We ran r2SCAN meta-GGA on the 237Np Mössbauer parameters of Ac2 La1 Np1 O8 in P2/m, No. 10 and found that its Np IS vs. NpAl<sub>2</sub> is -70 mm/s, its e²qQ for Np is 125.90 mm/s, its electric field gradient V<sub>zz</sub> at Np is 64.3 ×10²¹ V/m² and its EFG asymmetry (Np) is 0.36.

We ran r2SCAN meta-GGA on the 237Np Mössbauer parameters of Ca2 Np1 O6 Rb1 in R3, No. 146 and found that its Np IS vs. NpAl<sub>2</sub> is -82 mm/s, its e²qQ for Np is 15.08 mm/s, its electric field gradient V<sub>zz</sub> at Np is 7.71 ×10²¹ V/m² and its EFG asymmetry (Np) is 0.00.

We ran r2SCAN+rVV10 on the 237Np Mössbauer spectrum of Cs2CdNp2S6 in C2/m and found that its Np IS vs. NpAl<sub>2</sub> is -4 mm/s.

When the 237Np Mössbauer parameters of I8 Np1 Pb2 Rb1 in P2/m, No. 10 is calculated with r2SCAN meta-GGA, the Np IS vs. NpAl<sub>2</sub> is 29 mm/s.

We ran r2SCAN+rVV10 on the 237Np Mössbauer parameters of K2 Np1 Rb3 S6 in C2/m, No. 12 and found that its Np IS vs. NpAl<sub>2</sub> is -48 mm/s.

We ran r2SCAN meta-GGA on the 237Np Mössbauer parameters of Cl6 Li2 Np1 in P4<sub>2</sub>/mnm, No. 136 and found that its Np IS vs. NpAl<sub>2</sub> is -4 mm/s.

We ran r2SCAN meta-GGA on the 237Np Mössbauer parameters of Np1 O8 P2 Sr1 in Cmce, No. 64 and found that its Np IS vs. NpAl<sub>2</sub> is -5 mm/s.

When the 237Np Mössbauer parameters of Np1 Sb1 Te4 in C2/m, No. 12 is calculated with r2SCAN+rVV10, the Np IS vs. NpAl<sub>2</sub> is 1 mm/s.

When the 237Np Mössbauer parameters of Cs4 Np1 Pu3 Se8 in R-3m, No. 166 is calculated with r2SCAN+rVV10, the Np IS vs. NpAl<sub>2</sub> is 22 mm/s.

We ran r2SCAN+rVV10 on the 237Np Mössbauer parameters of Cl1 Np1 Se2 Tl1 in P2<sub>1</sub>/m, No. 11 and found that its Np IS vs. NpAl<sub>2</sub> is -1 mm/s.

When the 237Np Mössbauer parameters of Np1 Rb2 Se4 Tl1 in P2/m, No. 10 is calculated with r2SCAN+rVV10, the Np IS vs. NpAl<sub>2</sub> is 6 mm/s.

We ran r2SCAN meta-GGA on the 237Np Mössbauer parameters of Cl6 Na1 Np1 Tl1 in P-31c, No. 163 and found that its Np IS vs. NpAl<sub>2</sub> is -5 mm/s.

When the 237Np Mössbauer parameters of Cl5 Np2 O2 in C2/m, No. 12 is calculated with r2SCAN meta-GGA, the Np IS vs. NpAl<sub>2</sub> is -16 mm/s.

We ran r2SCAN meta-GGA on the 237Np Mössbauer parameters of Al1 Np1 O6 Rh1 in P4<sub>2</sub>nm, No. 102 and found that its Np IS vs. NpAl<sub>2</sub> is -58 mm/s.

We ran r2SCAN meta-GGA on the 237Np Mössbauer parameters of I8 Np1 Tl3 in C222, No. 21 and found that its Np IS vs. NpAl<sub>2</sub> is 2 mm/s.

When the 237Np Mössbauer parameters of Cu2 K2 Np1 S4 in C2/m, No. 12 is calculated with r2SCAN meta-GGA, the Np IS vs. NpAl<sub>2</sub> is 1 mm/s.

We ran r2SCAN meta-GGA on the 237Np Mössbauer parameters of Np1 O6 Pa1 Rb1 in Imma, No. 74 and found that its Np IS vs. NpAl<sub>2</sub> is -62 mm/s.

We ran r2SCAN+rVV10 on the 237Np Mössbauer parameters of Ac1 Np1 Rb2 Se4 in P2/m, No. 10 and found that its Np IS vs. NpAl<sub>2</sub> is 25 mm/s.